Computed values

r²SCAN on HSE06 geometries predicts that substitutional magnesium on the silicon site in alpha-quartz silicon(IV) oxide (charge -1, spin 1/2, about C1 symmetry, nucleus: Si with 4 O at 1.60 to 1.62 Å, 3.5 Å from the atom with the most spin) (remark: HSE06, which gave the structure, may spread the hole too far; the isotropic part lacks core polarization) has a Fermi-contact hyperfine coupling a for silicon-29 of 2.12 MHz and an anisotropic ²⁹Si hyperfine constant b (A∥ = a + 2b) of -0.34 MHz.
r²SCAN on HSE06 geometries predicts that a complex of interstitial chromium and aluminum on a lattice site in elemental silicon-I (charge +1, spin 2, about Cs symmetry, nucleus: Si with 4 Si at 2.33 to 2.36 Å, 4.86 Å from the atom with the most spin, mean of 2 alike) (remark: the isotropic part lacks core polarization) has a Fermi-contact hyperfine coupling a for silicon-29 of -6.03 MHz and an anisotropic ²⁹Si hyperfine constant b (A∥ = a + 2b) of -0.36 MHz.
DD-PBE0 on HSE06 geometries predicts that substitutional fluorine on the carbon site in 4H-carborundum (4H polytype, charge 0, spin 1/2, on the quasi-cubic site of C, about Cs symmetry, nucleus: Si with 4 C at 1.88 to 1.89 Å, 4.93 Å from the atom with the most spin, mean of 2 alike) (remark: the isotropic part lacks core polarization) has a Fermi-contact hyperfine coupling a for silicon-29 of -21.8 MHz and an anisotropic ²⁹Si hyperfine constant b (A∥ = a + 2b) of -1.18 MHz.
r²SCAN on HSE06 geometries gives substitutional copper on the silicon site in sinoite (disilicon dinitride oxide) (charge 0, spin 3/2, about C1 symmetry, nucleus: Si with 1 O at 1.61 Å and 3 N at 1.70 to 1.75 Å, 3.11 Å from the atom with the most spin) (remark: the isotropic part lacks core polarization) a Fermi-contact hyperfine coupling a for silicon-29 of 8.42 MHz and an anisotropic ²⁹Si hyperfine constant b (A∥ = a + 2b) of -0.50 MHz.
HSE06 predicts that B on Ge's site next to a vacancy of Si in zinc-blende SiGe (F-43m) (an ordered alloy, charge 0, spin 1/2, about Cs symmetry, nucleus: Si with 4 Ge at 2.40 to 2.41 Å, 6.06 Å from the atom with the most spin) (remark: the isotropic part lacks core polarization) has a Fermi-contact hyperfine coupling a for silicon-29 of -12.4 MHz and an anisotropic ²⁹Si hyperfine constant b (A∥ = a + 2b) of -1.82 MHz.
r²SCAN on HSE06 geometries gives Si on N's site next to a vacancy of N in beta-Si3N4 (P63/m) (charge +1, spin 1/2, on the N site with 3 Si at a mean 1.73 Å and the N site with 3 Si at a mean 1.74 Å, about C1 symmetry, nucleus: Si with 4 N at 1.72 to 1.74 Å, 5.93 Å from the atom with the most spin) (remark: the isotropic part lacks core polarization) a Fermi-contact hyperfine coupling a for silicon-29 of -24.1 MHz and an anisotropic ²⁹Si hyperfine constant b (A∥ = a + 2b) of -2.01 MHz.